DFT (PBEsol) run on hexagonal YInO₃ (P6₃cm, No. 185), germanium atom occupying an oxygen lattice site (Ge_O) (site 3 of 4), 1-in-18 replacement finished: ΔE_sub = 8.17 eV
SevenNet-l3i5 (machine-learned potential) run on fluorite-type UN₂, oxygen atom occupying a nitrogen lattice site (O_N), 1-in-32 replacement finished: ΔE_sub = -3.09 eV
DFT (r2SCAN) run on Co₃Pt₃Ni(11-20) slab (R3m, No. 160), 4.0 Å slab finished: N(E) within ~0.2 eV of EF = 0.798 states/eV per atom, electron spin polarization in an energy window around EF = -60.96 %, largest on-site spin moment = 2.220 μB
DFT (r2SCAN) run on YIrSn (Pnma), (001) surface, 4.0 Å film finished: average nearest-neighbour interatomic distance = 2.724 angstrom, z_max − z_min of the slab's atomic positions = 2.688 angstrom, separation of the closest pair of atoms = 2.685 angstrom
hybrid DFT (HSE06) run on Hg₃ZnS₄(010) slab (Cm, No. 8), 8.1 Å slab finished: average nearest-neighbour interatomic distance = 2.398 angstrom, z_max − z_min of the slab's atomic positions = 6.687 angstrom, separation of the closest pair of atoms = 2.282 angstrom
MACE-MPA-0 (machine-learned potential) run on Pd₃NiSe₈ (C2/m, No. 12) (remark: doubtful: it includes the strain energy of another functional's geometry) finished: heat of formation = -0.26 eV/atom
r2SCAN+SOC run on Yb₂CN₂O₂ (P-3m1, No. 164), silicon atom occupying a carbon lattice site (Si_C), 1-in-4 replacement finished: N(E) within ~0.4 eV of EF = 2.496 states/eV per atom
hybrid DFT (HSE06) run on AuSnBi (F-43m), (110) surface, 9.7 Å film finished: calculated bandgap = 0.00 eV